Computed values

HISS predicts that the vacancy–Zr complex (V_O–Zr_Hf) in monoclinic HfO2 in P21/c (on the O site with 4 Hf neighbours at a mean 2.20 Å, net spin 1 μB at charge +1 and 0 μB at charge 0, in a metastable form at charge +1) has a ΔQ in the one-dimensional configuration coordinate diagram (+1/0) of 2.78 amu^½ Å and a largest atom displacement on changing charge state, +1/0 of 0.10 Å.
DD-r2SCAN gives the N–S complex (N_i–S_Si) in diamond cubic Si in Fd-3m (net spin 0 μB at charge +1 and 1 μB at charge 0) (remark: depends on the cell's size) a ΔQ in the one-dimensional configuration coordinate diagram (+1/0) of 0.61 amu^½ Å and a largest atom displacement on changing charge state, +1/0 of 0.04 Å.